{"compound": "(Bi, Ta) co-doped TiO2 in the α-PbO2 structure (1 Bi and 1 Ta on Ti sites per 16 f.u.)", "system": "lowest in energy of the arrangements tried, cell shape and volume relaxed, space group P1", "method": "r²SCAN+rVV10", "remark": "not checked against measurements; the α-PbO2-type cell's phonons weren't tested", "mean distance between titanium and its coordinating neighbours [Å]": 1.941, "Ti-site ECoN": 5.4, "mean distance between tantalum and its coordinating neighbours [Å]": 1.983, "Ta-site ECoN": 5.6, "mean distance between bismuth and its coordinating neighbours [Å]": 2.257, "Bi-site ECoN": 5.9}
{"compound": "anatase TiO2 with 1 Ga for Ti and 1 V for Ti in 16 formula units", "system": "lowest arrangement found, stress-free, space group P1", "method": "r²SCAN+rVV10", "remark": "not checked against measurements", "mean distance between titanium and its coordinating neighbours [Å]": 1.943, "Ti-site ECoN": 5.9, "mean distance between vanadium and its coordinating neighbours [Å]": 1.832, "V-site ECoN": 5.2, "mean distance between gallium and its coordinating neighbours [Å]": 1.964, "Ga-site ECoN": 5.7}
{"compound": "anatase-phase TiO2/SiO2 superlattice with (100) interfaces", "system": "alternating blocks of 2 and 1 cation layers, unstressed cell, SG P1", "method": "r²SCAN+rVV10", "remark": "not checked against measurements", "mean distance between titanium and its coordinating neighbours [Å]": 1.930, "shortest Ti–X bond (X = any bonded atom) [Å]": 1.760, "Ti-site ECoN": 5.6, "greatest distance of any Ti atom from its ideal site [Å]": 0.28, "mean distance between silicon and its coordinating neighbours [Å]": 1.676, "shortest Si–X bond (X = any bonded atom) [Å]": 1.556}
{"compound": "Ruddlesden-Popper Sr5Ti4O13 with 1 La for Sr and 1 Na for Sr in 2 formula units", "system": "lowest arrangement found, stress-free, space group P1", "method": "r²SCAN+rVV10", "remark": "not checked against measurements", "mean distance between titanium and its coordinating neighbours [Å]": 1.943, "shortest Ti–X bond (X = any bonded atom) [Å]": 1.833, "Ti-site ECoN": 5.8, "greatest distance of any Ti atom from its ideal site [Å]": 0.21, "greatest distance of any O atom from its ideal site [Å]": 0.30}